DFT results

## CdPtTaLi (No. 216)
mTASK results
calculated smallest direct gap: 1.545 eV